At the DFT (r2SCAN) level, Cr substituting for Si at the C core of the Lomer edge dislocation in cubic SiC (F-43m, cubic) (Burgers vector 1/2⟨110⟩, line along ⟨110⟩, glide plane (001), core structure: 5/7 ring, one defect per 12.3 Å of line) (remark: the crystal between the cell's cores is strongly sheared) shows a d_min(Cr–X) in bulk, X = any neighboring atom, charge state 0 of 1.95 angstrom, a Löwdin atomic charge on Cr in the bulk (q = 0) of 1.10 e, a Hirshfeld-projected atomic moment of chromium in the bulk for defect charge 0 of 1.93 μB and a relaxation volume in the bulk, charge state 0 of 2.9 Å^3.